Computed values

## monoclinic Be1 Te2 Zn1 (space group Cm)
AM05 results
remark: doubtful: it includes the strain energy of another functional's geometry
ΔE vs. Pna21 order: 23.67 meV/atom

## orthorhombic Cd1 Hg1 S2 (space group Pmc21)
MACE-MPA-0 (machine-learned potential) results
ΔE vs. Pna21 order: 0.438 meV/atom